1. calcium zinc selenide (CaZnSe2) [P-4m2, #115]: r²SCAN+rVV10 hole mass in the lightest direction 1.48 mₑ, hole mass in the heaviest direction 2.85 mₑ, distance from the holes' edge to the other spin's 0.00 eV, holes' distance to the next band at their edge 0.00 eV
2. Mg2HgCdSe4 [I-42m]: r²SCAN+rVV10 hole mass in the lightest direction 0.84 mₑ, hole mass in the heaviest direction 1.13 mₑ, distance from the holes' edge to the other spin's 0.00 eV, holes' distance to the next band at their edge 0.00 eV
3. BiScS3 [R3c]: r²SCAN+rVV10 hole mass in the lightest direction 0.95 mₑ, hole mass in the heaviest direction 1.03 mₑ, distance from the holes' edge to the other spin's 0.00 eV, holes' distance to the next band at their edge 0.57 eV
4. RbYZnS3 [Cmcm]: r²SCAN+rVV10 hole mass in the lightest direction 0.37 mₑ, hole mass in the heaviest direction 4.26 mₑ, distance from the holes' edge to the other spin's 0.00 eV, holes' distance to the next band at their edge 0.14 eV
5. AgHg2AlS4 [I-42m]: r²SCAN+rVV10 hole mass in the lightest direction 1.42 mₑ, hole mass in the heaviest direction 2.48 mₑ, distance from the holes' edge to the other spin's 0.00 eV, holes' distance to the next band at their edge 0.95 eV